Formula  System  Method  Remark  Forward activation barrier from the adsorbed reactant [eV]
surface reaction CH3CC_ads → CH3C_ads + C_ads over Ru(0001)  -  r²SCAN+rVV10//rev-vdW-DF2  the same calculation in rev-vdW-DF2 missed its lab check  0.98
elementary step Al(CH3)3Br* + * → Al(CH3)2Br* + CH3* on Mo(110)  -  optB88-vdW//rev-vdW-DF2  the same calculation in rev-vdW-DF2 missed its lab check; an adsorbate has partly split; a pose with a barely broken bond is lower; the path may rise further; only an estimate, as no saddle converged; a reactant or product has no intact minimum; further bonds break past the saddle  0.18
fragmentation of an adsorbed star-shaped C4 cluster into adsorbed CCC and a carbon adatom on iridium (111)  star-C4: three bare carbon atoms around a fourth  RPBE//rev-vdW-DF2  -  0.79
fragmentation of adsorbed CH3N(CH3)CH2CN(CH2)CH3 into CH3N(CH2)CCH2 and N(CH3)2 adspecies on Si-terminated NiSi2(111)  -  rev-vdW-DF2  this method missed its lab check  0.62
fragmentation of adsorbed SiFCH3 into CH3 and SiF adspecies on Si-terminated Mo3Si(110)  -  optB88-vdW//rev-vdW-DF2  the same calculation in rev-vdW-DF2 missed its lab check  1.11
fragmentation of adsorbed CHNCH into HCN and CH adspecies on Si-terminated CoSi2(111)  -  r²SCAN+rVV10//rev-vdW-DF2  the same calculation in rev-vdW-DF2 missed its lab check  1.06
fragmentation of adsorbed Ta(C2H4)I4 into TaI4 and C2H4 adspecies on Al-terminated Al3Ta(110)  -  r²SCAN+rVV10//rev-vdW-DF2  the same calculation in rev-vdW-DF2 missed its lab check  0.41
Cl transfer from adsorbed SiBr2Cl to the Si/Ti-terminated C54-TiSi2(131) surface (unit cell with a < b < c) to give SiBr2* and Cl*  -  RPBE//rev-vdW-DF2  a reactant or product has no intact minimum; further bonds break past the saddle  0.10